Computed values

According to r2SCAN, RuRh₂CoAl₄ (#12) has an average DOS within approximately ±0.4 eV of the Fermi level of 0.193 states/eV per atom.

According to HSE06, neutral V_Sc in Sc₂C (#166) (36-atom cell) has an average DOS within approximately ±0.4 eV of the Fermi level of 0.388 states/eV per atom.

According to PBEsol, Al_In in Ag₅InSn (#15) (1 in 4) has an average DOS within approximately ±0.4 eV of the Fermi level of 0.250 states/eV per atom.

According to HSE06, La₂CrGa₆ (#225) (remark: not the ground state) has an average DOS within approximately ±0.4 eV of the Fermi level of 0.297 states/eV per atom, a spin polarisation near the Fermi level of -9.25 % and a highest spin magnetic moment among all atomic sites of 3.281 μ_B.